Crystal  Case  Functional  Remark  Bond length of the newly formed Ge–N bond in the product state [Å]
Ge(111) capped by a monolayer of Br, one on each topmost Ge  etch step (*Ge)3GeBr + NH3(g) → (*Ge)3Ge(NH2) + HBr(g) (NH3 replacing Br), 1.25 nm² cell  r2SCAN+rVV10  other bonds change too  1.83